First-principles data

Hf4TaSe10 (P-1), La substituting for Hf (site 1 of 2), 1 in 8 | optB86b-vdW (remark: doubtful: it includes the strain energy of another functional's geometry) | substitution energy: -0.05 eV
TiNb2Ru3 (P-3m1) | r2SCAN+SOC | density of states within about 0.2 eV of the Fermi level: 1.248 states/eV per atom
Ga2Fe2S5 (P-3m1), ultrathin sheet, 1 monolayer | r2SCAN+rVV10 (remark: not the ground state) | electron affinity: 3.96 eV
ordered Zr0.5Ti0.5Te2 (P2/m), neutral v_Ti, supercell of 48 atoms | vdW-DF | density of states within about 0.4 eV of the Fermi level: 0.430 states/eV per atom